Simulation summary

G0W0@HSE06, with spin-orbit coupling where it matters, averaged at 300 K, over all directions predicts that Mg7In8SnSe16S4 (P3m1) (start: HSE06, carriers: holes) has a ⟨mh*⟩ (G₀W₀) of 0.85 mₑ.